## pristine rhodium (111) substrate, surface Rh atom (bonded to 9 Rh, and to O of the adsorbate; 0.1 Å above the adsorbate-free surface's top heavy atom; one of 2 alike) beside intact adsorbed acetylacetone (enol), coverage 1.01 × 10¹⁴ cm⁻²
PBEsol ΔSCF on r2SCAN+rVV10 geometries results
remark: its lab check passed, but had no case like this
core-level Rh 3d5/2 binding energy (from the Fermi level, calibrated to one measured line): 306.86 eV
core-level Rh 3d5/2 binding-energy shift (relative to the substrate's own line): -0.36 eV